Computed values

Task: estimate the r²SCAN+rVV10 result for a neutral missing dysprosium atom in potassium neodymium dysprosium telluride (K₄NdDy₃Te₈) in R-3m (under dysprosium-rich conditions).
Answer: formation energy 7.41 eV

Task: estimate the r²SCAN+rVV10 result for a neutral missing hafnium atom in hafnium telluride (Hf₂Te₃) in R-3 (Wyckoff 3a, (x, y, z) = (0, 0, 0), Hf-rich chemical potentials).
Answer: formation energy 0.08 eV

Q: What does r2SCAN meta-GGA give for a neutral missing cadmium atom in Cu₂CdGeSeS₃ in Cm (under cadmium-rich conditions)?
A: The formation energy is 1.83 eV.

Q: What does r2SCAN meta-GGA give for a neutral missing sulfur atom in rock salt YS (under sulfur-rich conditions)?
A: The formation energy is 4.55 eV.

Q: What does r²SCAN+U give for a neutral missing molybdenum atom in tetragonal MoO₂ (under molybdenum-rich conditions)?
A: The formation energy is 4.99 eV.

Q: What does r²SCAN+rVV10 give for a neutral missing arsenic atom in As₈Se₃ in R-3m (As-rich chemical potential, lattice site 6c, frac. coords. [0, 0, 0.36])?
A: The formation energy is -0.43 eV.

Q: What does r2SCAN meta-GGA give for a neutral missing oxygen atom in orthorhombic perovskite CaTiO₃ (under oxygen-rich conditions, 8d position at fractional coordinates 0.21, 0.54, 0.71)?
A: The formation energy is 5.68 eV.

Q: What does r2SCAN meta-GGA give for a neutral missing tin atom in ordered Y₂Sn₀.₅Ge₀.₅N in P-6m2 (under tin-rich conditions) (remark: Another defect let the crystal relax to a form that is 4 meV per atom lower, so the crystal may be unstable, though in a metal so small a gain may come from the sampling of k-points)?
A: The formation energy is 2.35 eV.

Q: What does r2SCAN meta-GGA give for a neutral Mg vacancy in Mg15ZnO16 in P4/mmm (site 1b at 0 0 0.5, Mg-rich)?
A: The formation energy is 8.26 eV.

Q: What does r2SCAN meta-GGA give for a neutral Si vacancy in Si(CN2)2 in Pn-3m (Si-rich)?
A: The formation energy is 8.10 eV.

Q: What does r2SCAN meta-GGA give for a neutral Pd vacancy in Ti4VPd in C2/m (Pd-rich)?
A: The formation energy is 2.88 eV.

Task: estimate the r2SCAN meta-GGA result for the neutral vacancy in dhcp La (Wyckoff 2a, (x, y, z) = (0, 0, 0), La-rich chemical potentials).
Answer: formation energy 1.53 eV

Task: estimate the r2SCAN meta-GGA result for a neutral Se vacancy in CuCrSe2 in R3m (site 3a at 0 0 0.4, Se-rich).
Answer: formation energy 2.49 eV

Q: What does r2SCAN meta-GGA give for a neutral O vacancy in Ba3Ti2O7 in Fmm2 (site 4a at 0 0 0.51, O-rich)?
A: The formation energy is 5.28 eV.

Task: estimate the r2SCAN meta-GGA result for a neutral missing zinc atom in ordered Cd₀.₈Zn₀.₂S in R3m (under zinc-rich conditions).
Answer: formation energy 3.98 eV

Task: estimate the r2SCAN meta-GGA result for a neutral Cu vacancy in Cu3V4S8 in Cm (site 4b at 0.24 0.24 0.0, Cu-rich).
Answer: formation energy 0.24 eV

Task: estimate the r2SCAN meta-GGA result for the neutral vacancy in hexagonal close-packed Ni (under nickel-rich conditions).
Answer: formation energy 1.36 eV
Experimentally, Ni (fcc, Fm-3m) has a vacancy formation energy of 1.73 eV.

Task: estimate the r²SCAN+rVV10 result for a neutral missing potassium atom in KBa₄Sb₃O in I4/mcm (under potassium-rich conditions).
Answer: formation energy 2.04 eV

Task: estimate the r2SCAN meta-GGA result for a neutral Ba vacancy in Ba5ScTi4O15 in Cm (site 2a at 0 0 0, Ba-rich).
Answer: formation energy 9.22 eV

Task: estimate the r2SCAN meta-GGA result for a neutral missing arsenic atom in ordered ZnSn₀.₅Ge₀.₅As₂ in I-4 (under arsenic-rich conditions).
Answer: formation energy 2.08 eV

Task: estimate the r2SCAN meta-GGA result for a neutral missing platinum atom in TiPtGa intermetallic in P6₃/mmc (under platinum-rich conditions).
Answer: formation energy 2.52 eV

Q: What does r2SCAN meta-GGA give for a neutral missing oxygen atom in strontium scandium oxide (Sr₃Sc₂O₆) in I4/mmm (4e (0, 0, 0.3), O-rich environment)?
A: The formation energy is 6.19 eV.

Q: What does r2SCAN meta-GGA give for a neutral missing strontium atom in SrCu₂Sn₂ intermetallic in C2/m (under strontium-rich conditions)?
A: The formation energy is 3.38 eV.

Q: What does r2SCAN meta-GGA give for a neutral missing iridium atom in A15 Nb₃Ir (under iridium-rich conditions)?
A: The formation energy is 5.47 eV.

Task: estimate the r²SCAN+U result for a neutral F vacancy in CaFeF5 in P21/c (site 4e at 0.39 0.6 0.81, F-rich).
Answer: formation energy 3.85 eV

Task: estimate the r²SCAN+rVV10 result for a neutral missing tellurium atom in Ag₂MgSiTe₄ in I-42m (under tellurium-rich conditions).
Answer: formation energy 2.01 eV

Task: estimate the r2SCAN meta-GGA result for a neutral missing magnesium atom in Sc₄MgGa₅ intermetallic in P4/mmm (under magnesium-rich conditions).
Answer: formation energy 0.26 eV

Q: What does r2SCAN meta-GGA give for a neutral missing oxygen atom in fergusonite LaNbO₄ in C2/c (8f (0.24, 0.47, 0.18), under oxygen-rich growth conditions)?
A: The formation energy is 6.10 eV.

Q: What does r2SCAN meta-GGA give for a neutral V vacancy in V5S8 in C2/m (site 2a at 0 0 0, V-rich)?
A: The formation energy is 3.50 eV.

Q: What does r2SCAN meta-GGA give for a neutral Ni vacancy in LaNiC2 in Amm2 (Ni-rich)?
A: The formation energy is 1.51 eV.

Q: What does r2SCAN meta-GGA give for a neutral missing copper atom in Cu₅Si₂S₇ in Cc (Wyckoff 4a, (x, y, z) = (0.21, 0.34, 0.07), Cu-rich chemical potentials)?
A: The formation energy is 0.87 eV.

Task: estimate the r2SCAN meta-GGA result for a neutral N vacancy in W2N in P63/mmc (N-rich).
Answer: formation energy 3.32 eV